{"formula": "NaFeO3", "sg": "Pm-3m", "xc": "r²SCAN", "largest site-resolved magnetic moment [μ_B]": 2.75, "saturation magnetization [T]": 0.96, "spin polarization ratio at the Fermi energy (absolute value) [%]": 46, "energy change from FM to the most stable non-FM ordering [meV per magnetic atom]": 125}